At the optB86b-vdW level, Ge3Si5 [P1] shows a calculated maximum bandgap in the neighbourhood of the Fermi energy of 0.236 eV and a calculated energy of the lowest unoccupied state relative to the highest occupied state of 0.236 eV.
According to r2SCAN, the (010) surface of orthorhombic silver(I) sulfate [Fddd] (11.3 Å thick) has a valence band maximum below the vacuum level of 6.39 eV.
At the PBE level, Cu substituting for Co (4-fold site) in Co2AlO4 [Imma] (1 in 8) shows a lattice constant a of 5.738 angstrom, a lattice constant b of 5.750 angstrom, a c-axis lattice parameter of 8.150 angstrom, a doped-site bond distance d_avg, averaged over the 4 nearest neighbours of 1.978 angstrom and a relative variation of the volume per atom of 0.145 %.
According to LDA, substitutional Bi on the Sb site in Hf3Sb [P63/mmc] (1 out of 6) (remark: doubtful: it includes the strain energy of another functional's geometry) has a substitution energy E_sub of 0.91 eV.